At the r2SCAN+U and HSE06 level, MoO(PO₄) (Cc, #9) (remark: signs depend on the cell's orientation) shows an e31 component of the piezoelectric stress tensor of 0.05 C/m², an e32 component of the piezoelectric stress tensor of -0.03 C/m², an e33 component of the piezoelectric stress tensor of 1.07 C/m² and an e35 component of the piezoelectric stress tensor of 0.94 C/m².
According to r2SCAN, ABW-type CsAlSiO₄ has a maximum longitudinal piezoelectric stress coefficient of 0.22 C/m², a magnitude of dh of 0.6 pC/N, a max. thickness-mode k² of 0.6 %, a maximum clamped-film piezoelectric constant e31,f of 0.35 C/m² and a largest piezoelectric energy harvesting (PEH) figure of merit of 2.0 GPa.
According to r2SCAN, LiMgVO4 (Cmcm) has a high-frequency dielectric constant ε∞ of 3.41, an ε0 − ε∞ of 5.51, a refractive index of 1.85, a birefringence δ of 0.021, a reflectivity below the band gap of 0.089 and an electronic polarisability of 7.97 Å³ per formula unit.
According to r2SCAN+U, SrLaFeO₄ (I4mm, #107) has a calculated direct gap Eg^dir of 2.62 eV.
At the r2SCAN level, La₃ONS₂ (C2/m, #12) shows a Fröhlich polaron constant α of conduction electrons of 2.35, a binding energy of the electron polaron of 113 meV, an electron polaron effective mass of 1.8 mₑ and a ⟨ħω_LO⟩ of 47 meV.
At the r2SCAN+U level, LiFeAs₂O₇ (C2, #5) shows an average on-site harmonic force constant for lithium of 37 N/m, an average on-site harmonic force constant for iron of 258 N/m, an average on-site harmonic force constant for arsenic of 761 N/m and an average on-site harmonic force constant for oxygen of 279 N/m.
At the r2SCAN level, MgGaON (Pca2₁, #29) shows a closest Ga–N contact distance of 1.92 Å, a closest Ga–O contact distance of 1.96 Å and a closest Mg–O contact distance of 1.99 Å.
At the r2SCAN level, Bi₃AuO₆ (P2/m, #10) shows a calculated energy gap of 1.47 eV.